Computed values

With r2SCAN meta-GGA, we obtain for BaFeSn (Pmma) (remark: the magnetic order is undecided) a maximum local magnetic moment of 3.04 μ_B, a saturation magnetisation μ_0M_s of 0.35 T, a magnitude of the spin polarisation of the Fermi-level density of states of 38 % and an energy change from FM to the most stable non-FM ordering of 0.0 meV per magnetic atom.
With r2SCAN meta-GGA, we obtain for Ca2Os2O7 (C2) a maximum local magnetic moment of 1.25 μ_B and a saturation magnetisation μ_0M_s of 0.00 T.
Calculations on Cu2TaNiS4 (P-42m, No. 111) with r²SCAN+rVV10 (remark: the magnetic order is undecided) yield a maximum local magnetic moment of 0.81 μ_B, a saturation magnetisation μ_0M_s of 0.07 T, a magnitude of the spin polarisation of the Fermi-level density of states of 100 % and an energy change from FM to the most stable non-FM ordering of 1 meV per magnetic atom.
With r2SCAN meta-GGA, we obtain for Cr3Zn2N (P4_132, No. 213) (remark: the magnetic order is undecided) a maximum local magnetic moment of 2.47 μ_B, a saturation magnetisation μ_0M_s of 0.48 T, a magnitude of the spin polarisation of the Fermi-level density of states of 40 % and an energy change from FM to the most stable non-FM ordering of -360 meV per magnetic atom.
Calculations on GdCo (R-3m) with r2SCAN meta-GGA (remark: the magnetic order is undecided) yield a maximum local magnetic moment of 7.33 μ_B, a saturation magnetisation μ_0M_s of 0.00 T, a magnitude of the spin polarisation of the Fermi-level density of states of 0.00 % and an energy change from FM to the most stable non-FM ordering of -47 meV per magnetic atom.
With r²SCAN+rVV10, we obtain for FeScGeSe5 (Cm, No. 8) a maximum local magnetic moment of 3.46 μ_B, a saturation magnetisation μ_0M_s of 0.00 T and an energy change from FM to the most stable non-FM ordering of -234 meV per magnetic atom.
With r2SCAN meta-GGA, we obtain for Ca2CuSe3 (P63/mcm) a maximum local magnetic moment of 0.37 μ_B, a saturation magnetisation μ_0M_s of 0.08 T, a magnitude of the spin polarisation of the Fermi-level density of states of 100 % and an energy change from FM to the most stable non-FM ordering of 15 meV per magnetic atom.
Calculations on Sr2MnO3 (Pmn2_1, No. 31) with r2SCAN meta-GGA yield a maximum local magnetic moment of 3.83 μ_B, a saturation magnetisation μ_0M_s of 0.00 T and an energy change from FM to the most stable non-FM ordering of -136 meV per magnetic atom.
With r²SCAN+U, we obtain for MnFe2IrO6 (P-1) a maximum local magnetic moment of 3.92 μ_B, a saturation magnetisation μ_0M_s of 0.00 T and an energy change from FM to the most stable non-FM ordering of -75 meV per magnetic atom.
Calculations on CsRb3CaCr3Br6Cl6 (P4mm, No. 99) with r²SCAN+rVV10 (remark: the magnetic order is undecided) yield a maximum local magnetic moment of 3.58 μ_B, a saturation magnetisation μ_0M_s of 0.25 T, a magnitude of the spin polarisation of the Fermi-level density of states of 100 % and an energy change from FM to the most stable non-FM ordering of 0.0 meV per magnetic atom.
Calculations on SrLaGaReO6 (R3, No. 146) with HSE06 hybrid DFT yield a maximum local magnetic moment of 1.38 μ_B, a saturation magnetisation μ_0M_s of 0.14 T and an energy change from FM to the most stable non-FM ordering of -163 meV per magnetic atom.
Calculations on Ag3W2O8 (C2/m, No. 12) with HSE06 hybrid DFT (remark: the magnetic order is undecided) yield a maximum local magnetic moment of 0.53 μ_B and a saturation magnetisation μ_0M_s of 0.05 T.
With r2SCAN meta-GGA, we obtain for ReFeNi2 (P4/mmm, No. 123) (remark: the magnetic order is undecided) a maximum local magnetic moment of 2.68 μ_B, a saturation magnetisation μ_0M_s of 0.00 T, a magnitude of the spin polarisation of the Fermi-level density of states of 0.00 % and an energy change from FM to the most stable non-FM ordering of -110.4 meV per magnetic atom.
Calculations on MnAl2B6 (R-3m, No. 166) with r2SCAN meta-GGA yield a maximum local magnetic moment of 3.39 μ_B, a saturation magnetisation μ_0M_s of 0.00 T, a magnitude of the spin polarisation of the Fermi-level density of states of 0.00 % and an energy change from FM to the most stable non-FM ordering of -89 meV per magnetic atom.
With r²SCAN+U, we obtain for BaMo2(P2O7)2 (C2/c) (remark: the magnetic order is undecided) a maximum local magnetic moment of 1.78 μ_B, a saturation magnetisation μ_0M_s of 0.13 T and an energy change from FM to the most stable non-FM ordering of -1 meV per magnetic atom.
Calculations on Cu3NiO5 (P-1, No. 2) with r²SCAN+U yield a maximum local magnetic moment of 1.62 μ_B, a saturation magnetisation μ_0M_s of 0.12 T and an energy change from FM to the most stable non-FM ordering of 16 meV per magnetic atom.
Calculations on Mn4Ni9Al3B2 (R-3m) with r2SCAN meta-GGA yield a maximum local magnetic moment of 3.86 μ_B, a saturation magnetisation μ_0M_s of 0.00 T, a magnitude of the spin polarisation of the Fermi-level density of states of 0.00 % and an energy change from FM to the most stable non-FM ordering of -212 meV per magnetic atom.
With r2SCAN meta-GGA, we obtain for ZnScO2 (P3, No. 143) a maximum local magnetic moment of 0.14 μ_B, a saturation magnetisation μ_0M_s of 0.01 T, a magnitude of the spin polarisation of the Fermi-level density of states of 63 % and an energy change from FM to the most stable non-FM ordering of 15 meV per magnetic atom.
With r2SCAN meta-GGA, we obtain for Fe2Ru3Ga (P-3m1, No. 164) a maximum local magnetic moment of 3.12 μ_B, a saturation magnetisation μ_0M_s of 0.00 T, a magnitude of the spin polarisation of the Fermi-level density of states of 0.00 % and an energy change from FM to the most stable non-FM ordering of -59 meV per magnetic atom.
Calculations on CaZr5C3 (P2_1/m, No. 11) with r2SCAN meta-GGA (remark: the magnetic order is undecided) yield a maximum local magnetic moment of 0.11 μ_B, a saturation magnetisation μ_0M_s of 0.00 T and a magnitude of the spin polarisation of the Fermi-level density of states of 2 %.
With r2SCAN meta-GGA, we obtain for CuMoN2 (P6_3/mmc, No. 194) a maximum local magnetic moment of 0.34 μ_B, a saturation magnetisation μ_0M_s of 0.21 T, a magnitude of the spin polarisation of the Fermi-level density of states of 29 % and an energy change from FM to the most stable non-FM ordering of 8 meV per magnetic atom.
Calculations on Lu2RuO6 (Pbca, No. 61) with r2SCAN meta-GGA yield a maximum local magnetic moment of 0.90 μ_B, a saturation magnetisation μ_0M_s of 0.00 T and an energy change from FM to the most stable non-FM ordering of -12 meV per magnetic atom.
With r²SCAN+rVV10, we obtain for Cr2RuSb6 (P2_1/c, No. 14) a maximum local magnetic moment of 2.74 μ_B and an energy change from FM to the most stable non-FM ordering of -103 meV per magnetic atom.
With r²SCAN+U, we obtain for MnIr2O5 (C2/m) (remark: the magnetic order is undecided) a maximum local magnetic moment of 3.95 μ_B, a saturation magnetisation μ_0M_s of 0.47 T, a magnitude of the spin polarisation of the Fermi-level density of states of 33 % and an energy change from FM to the most stable non-FM ordering of 2 meV per magnetic atom.
Calculations on TaMoCo4Zn2 (P4/mmm, No. 123) with r2SCAN meta-GGA yield a maximum local magnetic moment of 1.33 μ_B, a saturation magnetisation μ_0M_s of 0.00 T, a magnitude of the spin polarisation of the Fermi-level density of states of 0.00 % and an energy change from FM to the most stable non-FM ordering of -36 meV per magnetic atom.
With r²SCAN+rVV10, we obtain for Cu(OH)Br (P2_1/c, No. 14) a maximum local magnetic moment of 0.62 μ_B, a saturation magnetisation μ_0M_s of 0.00 T and an energy change from FM to the most stable non-FM ordering of -4 meV per magnetic atom.
With r²SCAN+rVV10, we obtain for 1T-FeTe2 (P-3m1) a maximum local magnetic moment of 2.71 μ_B, a saturation magnetisation μ_0M_s of 0.00 T, a magnitude of the spin polarisation of the Fermi-level density of states of 0.00 % and an energy change from FM to the most stable non-FM ordering of -80 meV per magnetic atom.
With r2SCAN meta-GGA, we obtain for Au2RuO5 (P2_1/c, No. 14) a maximum local magnetic moment of 1.00 μ_B, a saturation magnetisation μ_0M_s of 0.00 T, a magnitude of the spin polarisation of the Fermi-level density of states of 0.00 % and an energy change from FM to the most stable non-FM ordering of -67 meV per magnetic atom.
Calculations on Cu6WO6F6 (R-3, No. 148) with r2SCAN meta-GGA yield a maximum local magnetic moment of 0.70 μ_B, a saturation magnetisation μ_0M_s of 0.00 T and an energy change from FM to the most stable non-FM ordering of -3 meV per magnetic atom.
Calculations on RuNbO5 (P2_1/c, No. 14) with r²SCAN+rVV10 yield a maximum local magnetic moment of 1.06 μ_B, a saturation magnetisation μ_0M_s of 0.00 T and an energy change from FM to the most stable non-FM ordering of -181 meV per magnetic atom.
With r2SCAN meta-GGA, we obtain for V3Mn4Ga (Im-3m, No. 229) a maximum local magnetic moment of 2.95 μ_B, a saturation magnetisation μ_0M_s of 0.43 T and a magnitude of the spin polarisation of the Fermi-level density of states of 94 %.
Calculations on ScGa2CrSe6 (R-3m) with r²SCAN+rVV10 yield a maximum local magnetic moment of 2.96 μ_B, a saturation magnetisation μ_0M_s of 0.14 T, a magnitude of the spin polarisation of the Fermi-level density of states of 47 % and an energy change from FM to the most stable non-FM ordering of 5 meV per magnetic atom.